Simulation summary

- strontium-doped ZrO2 in the polar Pca2_1 phase, Sr on 3.12% of cation sites with compensating V_O on 1.56% of O sites, (111) film, 0% biaxial strain, Zr31SrO63 SQS cell, homogeneous polarization switching with polar and spacer layers interchanged: LDA (remark: the same calculation in r2SCAN+rVV10 missed its lab check; real films switch at far lower fields) intrinsic coercive field for forward switching, from the steepest slope of the energy path 8.8 MV/cm, backward intrinsic coercive field (maximum-slope estimate from the switching path) 6.8 MV/cm
- S in place of one Si atom 4.2 Å below the Si-terminated TaSi2(10-12) surface: RPBE on rescaled rev-vdW-DF2 geometries (remark: the same calculation in rev-vdW-DF2 missed its lab check on pure metals) substitutional formation energy E_f (μ_S from gaseous H2S minus H2, μ_Si from bulk solid Si) 1.24 eV
- two-atom system of uncharged He and Hf in free space, state: lowest found, energy reference: free atoms: scalar-relativistic PBE0 (remark: not checked against measurements; lacks spin-orbit coupling, which matters here) potential energy of interaction with the atoms 2 Å apart 0.476 eV, potential energy of interaction with the atoms 2.2 Å apart 0.349 eV, potential energy of interaction with the atoms 2.4 Å apart 0.271 eV, potential energy of interaction with the atoms 2.6 Å apart 0.213 eV, potential energy of interaction with the atoms 2.8 Å apart 0.152 eV, potential energy of interaction with the atoms 3 Å apart 0.095 eV
- a-HfO2 with a surface OH coverage of 6.7 per nm², reaction C3H9Si* + H2 → C3H10Si + H* at a full inhibitor layer of (dimethylamino)trimethylsilane (bound by SiMe3(NMe2) + H* → SiC3H9* + C2H7N; 2.5 per nm²), supercell area of 1.19 nm²: ωB97M-V//r2SCAN+rVV10 (remark: r2SCAN+rVV10 missed its lab check on layers' densities and losses; one patch of a glass that a learned potential made) activation barrier from the adsorbed state 2.45 eV, transition-state energy relative to the separated reactants 2.30 eV, adsorbed-product state energy with respect to the isolated reactants 0.76 eV, reaction energy between isolated reactants and isolated products 1.34 eV, desorption energy of the gaseous by-product 0.58 eV
- cyclo[CH(SiH)CHCHCHCH] adsorbate on the Si-terminated (111) surface of CoSi2: rev-vdW-DF2 minimum adsorbate–surface Si–Co distance 2.25 Å, shortest bond from adsorbate Si to surface Si 2.39 Å, intra-adsorbate Si–H bond length 1.50 Å, intra-adsorbate Si–C bond length 1.95 Å, longest carbon-carbon bond length in the adsorbate 1.49 Å
- hexafluorobutadiene adsorbed on bare rutile TiO2(110), coverage 0.87 per nm², intact: r2SCAN+rVV10 (remark: not checked against measurements; the gap nearly closes, so it's sensitive to the cell and method; depends on the slab's thickness) E_slab+ads − E_slab − E_ads,free -1.59 eV
- corundum (alumina), (Si_Al–H_i) defect complex, spin-1/2 center with charge -1 and roughly C3 symmetry: HSE06 net unpaired spin on all aluminum atoms combined 0.02 electrons, net unpaired spin on all hydrogen atoms combined 0.01 electrons, net unpaired spin on all oxygen atoms combined 0.42 electrons, net unpaired spin on all silicon atoms combined 0.55 electrons
- two-atom system of uncharged Al and Cr in free space, lowest state found, impact parameter b = 0, vs. Ecm: scalar-relativistic MP2 (remark: not checked against measurements; less sure, as one determinant describes the pair poorly) r_min(E = 10 eV) 1.436 Å, r_min(E = 30 eV) 1.168 Å, r_min(E = 100 eV) 0.907 Å
- amorphous InGaZnO4, In atom (with a share of the trapped electrons; neighbours O at 2.12, 2.23, 2.25, 2.29 and 2.40 Å; nearest metal Ga at 2.90 Å; 2.04 Å from the defect) at an O vacancy (charge 0; the missing O was bonded to 2 In, 1 Ga and 1 Zn; nearest metals Ga at 1.4 Å, In at 2.0 Å, Zn at 2.5 Å, In at 2.7 Å and Zn at 3.2 Å): r2SCAN (remark: not checked against measurements; a learned potential made the glass; with the core hole its sign may differ) initial-state chemical shift of the In 1s binding energy from its mean in the defect-free film 0.06 eV, In 1s binding energy shift in the initial-state approximation, relative to the same atom without the defect 0.21 eV
- gas-phase reaction MoCl3(NH2)2 → MoCl3(NH2) + NH2: ωB97M(2)//PBE0-D3(BJ) (remark: not checked against measurements) reaction enthalpy for bond cleavage at 298 K 254.0 kJ mol⁻¹
- orthorhombic Pt3Sb2 (space group Ibam), r²SCAN geometry, c < a < b setting: PBEsol Sharvin conductance per unit area through the (111) plane 0.325 ×10¹⁵ S/m²
- Sn–O bond-breaking reaction of H3PO4 with the Sn(CH3)(OH)2-OSn(OH)2CH3 cluster (Sn-oxo photoresist model) in water, 3 additional explicit H₂O, etchant at 1 mol L⁻¹, path starting with binding of the new group at the metal center: ωB97M-V/C-PCM//B3LYP-D4 (remark: this method missed its lab check; no saddle was found, so a constrained structure stands in for it; includes the metal's uptake of water; the metal may hold too few waters; forms with a further bridge, which can be much lower, were left out) ΔG‡(TS1) vs. separated reactants (Sn–O formation, 25 °C) -16.5 kJ mol⁻¹, relative Gibbs energy of TS3 (Sn-O scission, 25 °C, separated reactants = 0) -33.5 kJ mol⁻¹
- clean Cu(110) surface after uptake of 2.8 H atoms/nm², reaction H(g) → H(surface), cell area 0.72 nm²: rev-vdW-DF2//r2SCAN+rVV10 (remark: r2SCAN+rVV10 missed its lab check) mean ΔE_rxn from zero up to this coverage -2.58 eV
- two-atom system of uncharged O and Ar in free space, state: lowest found, energy reference: free atoms: scalar-relativistic r2SCAN (remark: not checked against measurements) potential energy of interaction with the atoms 0.1 Å apart 10677.7 eV, potential energy of interaction with the atoms 0.125 Å apart 7501.9 eV, potential energy of interaction with the atoms 0.15 Å apart 5543.7 eV, potential energy of interaction with the atoms 0.2 Å apart 3293.4 eV, potential energy of interaction with the atoms 0.25 Å apart 2081.0 eV, potential energy of interaction with the atoms 0.3 Å apart 1379.5 eV
- amorphous Si3N4 with 4.3 F and 4.3 NH per nm², etch step F2(g) → F (on a further H) + F (on a further N), with the surface's N-H parted, which frees HF (the first reaction of F2 near the Si-N back bond of (*N)3SiF), at a site with one N that starts bonded to Si at 1.74, Si at 1.77 and Si at 1.79 Å, 1.16 nm² cell: r2SCAN+rVV10 (remark: its edge-sharing tetrahedra may be unusually reactive; one patch of a glass that a learned potential made; one site of one small amorphous model; the surface is metastable, as it has a lower form) change in outward dipole moment per cell from the initial surface to the adsorbed products -0.49 e Å
- hexagonal ruthenium (space group P6_3/mmc), isolated 0.94 nm thick (10-10) slab, 8 atomic layers, Ru termination top and bottom, bulk-truncated d12 = 0.78 Å: RPBE on rescaled r2SCAN geometries (remark: this method missed its lab check on elements' work functions) work function 4.55 eV